Simulation summary

We ran r2SCAN on TiRu4Si3 in Pmmm and found that its heat of formation is -0.75 eV per atom.
When Na4H4ClF7 in Cm is calculated with PBEsol, the heat of formation is -2.14 eV per atom.